PBEsol+DMFT gives FeIr₄In₃ (P4/mmm, tetragonal) ((001) plane strained biaxially by +2.4%) a maximum dynamically screened moment of a d shell in the paramagnetic state of 2.925 Bohr magnetons and a max. instantaneous d moment of 3.057 Bohr magnetons.